Compound	Symmetry	System	Method	Remark	Result
Al8PAs5Sb2	Cm	neutral aluminum vacancy (VAl) (site 1 of 8), 32-atom supercell	TPSSh	doubtful	net spin moment of the cell 0.999 μB
Pt3Co8	C2/m	(100) slab, t_film = 3.9 Å	PET-OMat-S (machine-learned potential)	-	surface energy 2.35 J/m2
copper pyroarsenate (Cu2As2O7)	C2/c	nitrogen at the oxygen position (NO) (site 1 of 4), 1 of 28 replaced	r2SCAN+D3(BJ)-ATM	not the ground state	net spin moment of the cell 9 μB; largest spin moment on one atom 0.804 μB
W5Ta2	R-3m	(0001) slab, t_film = 19.3 Å	PBEsol	-	calculated band gap 0.00 eV